First-principles data

* Cu2BeSiSe4 in I-42m: DFT-r2SCAN square root of the per-axis mean-square displacement (MSD) of Cu at 0 K 0.051 angstrom, square root of the per-axis mean-square displacement (MSD) of Be at 0 K 0.072 angstrom, square root of the per-axis mean-square displacement (MSD) of Si at 0 K 0.048 angstrom, square root of the per-axis mean-square displacement (MSD) of Se at 0 K 0.041 angstrom
* Ba3LaIrO6 in R-3c: DFT-r2SCAN α_e 3.56, polaron binding energy for electrons 158 meV, valence-band Fröhlich constant 4.85, binding energy E_pol of a hole polaron 225 meV, hole effective mass including the polaron correction 12 m0, average ħω_LO 43 meV
* alpha-arsenic(III) telluride: r2SCAN + SOC (remark: The undoped crystal's own electrons and holes change the coefficient by 10 μV/K or more up to 10¹⁹ per cm³ at 600 K and up to 10²⁰ at 900 K, and the second set's often at heavier doping and lower temperature too. Those values, of which some even have their sign reversed, hang on the gap, and on giving electrons and holes the same relaxation time. r2SCAN usually makes a gap too narrow. HSE06 gives these bands a gap of 0.58 eV) intrinsic conductivity per relaxation time σ/τ at 300 K along the least conductive axis 0.00016 ×10¹⁸ per Ω m s, intrinsic conductivity per relaxation time σ/τ at 600 K along the least conductive axis 0.066 ×10¹⁸ per Ω m s, intrinsic conductivity per relaxation time σ/τ at 900 K along the least conductive axis 0.59 ×10¹⁸ per Ω m s
* ZnSnSbP in Cc, 600 K: r2SCAN+rVV10 κ_L,a 5.9 W m⁻¹ K⁻¹, lattice thermal conductivity along the b axis 5.8 W m⁻¹ K⁻¹, lattice thermal conductivity along the c axis 6.0 W m⁻¹ K⁻¹